Calculated properties

Q: What does HSE06 give for magnesium replacing silicon in 4H-SiC (4H polytype, charge +1, spin 3/2, on the quasi-cubic site of Si, about C3v symmetry, nucleus: C with 4 Si at 1.88 to 1.90 Å, 2.93 Å from the atom with the most spin, mean of 3 alike)?
A: The carbon-13 contact hyperfine coupling is 3.95 MHz, the dipolar part of the ¹³C hyperfine interaction, (A∥ − A_iso)/2 is 1.94 MHz, the Voronoi atomic spin population ρ is 0.051 electrons, the Ns↑ − Ns↓ in the atom's PAW sphere is 0.003 electrons and the atomic p spin population ρp (PAW sphere) is 0.031 electrons.